compound & space group & case & theory & remark & result \\
\hline
Hf$_{2}$Ta$_{4}$NbC$_{7}$ & I4mm & $\mathrm{B_{C}}$ center (site 7 of 7), 7.14% B & HSE06 hybrid DFT & - & density of electronic states g(E) within roughly 0.4 eV on either side of the Fermi level 0.227 states/eV per atom \\
MnCu2Al Heusler alloy & Fm-3m & (110) surface, 4.1 Å film & HSE06 hybrid DFT & doubtful: it includes the strain energy of another functional's geometry & surface energy 1.29 J/m² \\
MgHfTiO$_{5}$ & Cmc2$_{1}$ & - & HSE06 hybrid DFT & - & median energy of optical transitions 9.599 eV \\
(001) Sc$_{3}$Ga$_{2}$N$_{5}$ surface & Immm & 7.7 Å film & rMS-RPBEl & - & ionization potential 2.58 eV \\
CsRbLi2SiO4 & P-1 & - & PBEsol+D3 & doubtful: it includes the strain energy of another functional's geometry & mixing energy relative to Rb$_{2}$Li$_{2}$SiO$_{4}$ and Cs$_{2}$Li$_{2}$SiO$_{4}$ in the P$\bar{1}$ structure -8.410 meV/atom \\
AsSeCl & P6$_{3}$mc & 2D slab, 5 layers & DFT-LDA & doubtful & electron work function 6.77 eV \\
(010) In$_{2}$AlAs$_{3}$ surface & Imm2 & 6.3 Å film & r2SCAN meta-GGA & - & nearest-neighbor distance averaged over all atoms 2.539 Å; height difference between the highest and lowest nuclei in the film 4.503 Å; minimum nearest-neighbour distance 2.503 Å \\
Fe$_{3}$Al$_{2}$Si$_{3}$ & P$\bar{1}$ & $\mathrm{Ga_{Al}}$ center (15-fold site), 1 in 8 & r2SCAN meta-GGA & - & energy of substitution 0.52 eV \\
La3Al2Ga2 & Immm & - & SG4 & - & atomic volume 26.0 Å³ per atom \\
BaPt2Sb2 & C2/m & (110) surface, 14.3 Å film & r²SCAN+rVV10+SOC & - & density of electronic states g(E) within roughly 0.2 eV on either side of the Fermi level 0.459 states/eV per atom \\
Hf3GaN2 & P63/mmc & - & r²SCAN+SOC & - & ΔH$_{f}$ -1.43 eV atom⁻¹ \\
Ca$_{2}$Pd$_{9}$Sb$_{4}$ & P$\bar{3}$m1 & $\mathrm{Y_{Ca}}$ center, 16.7% Y & r²SCAN+SOC & - & density of electronic states g(E) within roughly 0.4 eV on either side of the Fermi level 0.457 states/eV per atom \\
Ag$_{2}$HgSiS$_{3}$Se & Cm & - & r2SCAN meta-GGA & - & electron effective mass 0.18 m₀ \\
(110) BaAuO$_{2}$ surface & C2/m & 20.6 Å film & r2SCAN meta-GGA & - & nearest-neighbor distance averaged over all atoms 2.156 Å; height difference between the highest and lowest nuclei in the film 19.71 Å; minimum nearest-neighbour distance 1.929 Å \\
(010) Ni$_{3}$Cu surface & C2/m & 4.9 Å film & HSE06 hybrid DFT & - & calculated band-gap energy 0.00 eV \\
Ag$_{3}$SbSe$_{3}$ & R$\bar{3}$ & $\mathrm{Vac_{Sb}}^{0}$ center, 28-atom cell, from the pure elements & PET-OMat-S (machine-learned potential) & - & defect formation enthalpy ΔH$_{f}$ 1.36 eV \\